DFT results

Crystal	Symmetry	Theory	Result
BaLaAuTe2Se	No. 63	r²SCAN+rVV10	pressure derivative of the band gap -49.4 meV/GPa; calculated hydrostatic deformation potential of the gap (dE_g/dlnV) 2.21 eV; calculated logarithmic volume derivative of the minimum direct bandgap 0.56 eV; bulk modulus B 44.7 GPa
barium amide	No. 141	r²SCAN+SOC	valence-band spin-splitting energy 0.00 meV; linear spin-splitting coefficient for holes 0.00 eV Å; conduction-band spin splitting Δc 0.00 meV; coefficient α of the linear-in-k spin splitting in the conduction band 0.00 eV Å